Simulation summary

Formula  System  Functional  Remark  Result
aminated monoclinic HfO2(001), with 3.8 bridging NH2 and 3.8 bridging OH per nm², after adding 3.8 HF per nm²  one impact of a neutral 25 eV Ar atom, incident along the normal, on a line that passes 0.12 Å from F 0.3 Å above the top and 1.94 Å from Hf 0.8 Å below the top, slab at 0 K, depths below the host's highest atom, negative above it  r2SCAN molecular dynamics  the total energy wasn't well conserved; one trajectory, not a mean  potential energy change at 292 fs 8.66 eV; potential energy change at 373 fs 7.67 eV
α-quartz SiO2(0001) with 9.7 geminal silanols per nm², after 9.7 exchanges per nm² of OH for Cl  one impact of a neutral 25 eV Ar atom, incident along the normal, aimed at a point 0.1 Å from the highest Si atom, on a line that passes 1.31 Å from Cl 1.5 Å above the top and 0.10 Å from Si at the top, slab at 0 K, depths below the host's highest atom, negative above it  r2SCAN molecular dynamics  one trajectory, not a mean  potential energy change at 517.2 fs 4.91 eV
(100)-oriented Si slab with a 2×1 reconstruction and every dimer atom singly terminated by F  one impact of a neutral 25 eV Xe atom, incident along the normal, on a line that passes 1.31 Å from Si 2.5 Å below the top and 0.63 Å from Si 3.9 Å below the top, slab at 0 K, depths below the host's highest atom, negative above it  r2SCAN molecular dynamics  one trajectory, not a mean  potential energy change at 1.3 fs -0.02 eV; potential energy change at 11.6 fs 0.05 eV; potential energy change at 22.3 fs 0.45 eV; potential energy change at 33.2 fs 1.41 eV; potential energy change at 44.5 fs 1.71 eV; potential energy change at 55.9 fs 1.36 eV
rearranged form of amorphous Si3N4 with F and NH  one impact of a neutral 50 eV Ar atom, incident at 75° from the normal, on a line that passes 1.95 Å from F 0.4 Å below the top and 1.99 Å from H 0.7 Å above the top, slab at 0 K, depths below the host's highest atom, negative above it  r2SCAN molecular dynamics  one trajectory, not a mean; a learned potential made the glass  potential energy change at 25.9 fs 0.00 eV; potential energy change at 30.1 fs 0.03 eV; potential energy change at 55.5 fs 0.22 eV; potential energy change at 76.8 fs 7.22 eV; potential energy change at 100.2 fs 4.47 eV; potential energy change at 127.9 fs 5.64 eV
clean TiN(100) surface  one impact of a neutral 15 eV Ar atom, incident along the normal, aimed at a point 0.1 Å from the highest Ti atom, on a line that passes 0.10 Å from Ti 0.2 Å below the top and 0.10 Å from N 2.2 Å below the top, slab at 0 K, depths below the host's highest atom, negative above it  r2SCAN molecular dynamics  one trajectory, not a mean  potential energy change at 59.7 fs 9.63 eV; potential energy change at 79.3 fs 6.00 eV; potential energy change at 99 fs 5.56 eV; potential energy change at 115.8 fs 5.98 eV; potential energy change at 132.6 fs 6.25 eV; potential energy change at 152.3 fs 6.03 eV
(110)-oriented molybdenum with 10.7 × 10¹⁴ nitrogen atoms/cm² added to its bare surface  recoil ejection of N from the surface, kick along the outward normal to the N atom, which has 3 N-Mo bonds to the surface and lies 0.33 Å below the highest atom, 0.84 nm² cell at 0 K, one trajectory after a recoil of 10.2 eV  r2SCAN molecular dynamics  -  potential energy change at 47.65 fs 6.80 eV; potential energy change at 61.56 fs 7.42 eV
fluorinated α-Al2O3(0001), 15.3 F nm⁻² in bridging sites  recoil ejection of F from the surface, kick 50° from the outward normal at a random open azimuth to the F atom, which has 2 F-Al bonds to the surface and is outermost, 1.37 nm² cell at 0 K, one trajectory after a recoil of 13.18 eV  r2SCAN molecular dynamics  -  potential energy change at 7.28 fs 2.90 eV; potential energy change at 15.13 fs 5.83 eV; potential energy change at 23.52 fs 6.62 eV; potential energy change at 31.73 fs 7.87 eV; potential energy change at 42.78 fs 9.46 eV; potential energy change at 53.5 fs 10.21 eV
(100)-oriented aluminum with 0.8 × 10¹⁴ oxygen atoms/cm² added to its bare surface  recoil ejection of O from the surface, kick along the outward normal to the O atom, which has 3 O-Al bonds to the surface and is outermost, 1.27 nm² cell at 0 K, one trajectory after a recoil of 9.129 eV  r2SCAN molecular dynamics  -  potential energy change at 5.24 fs 1.11 eV; potential energy change at 11.12 fs 3.44 eV; potential energy change at 17.1 fs 5.21 eV; potential energy change at 26.12 fs 6.27 eV; potential energy change at 36.97 fs 6.87 eV; potential energy change at 47.34 fs 7.30 eV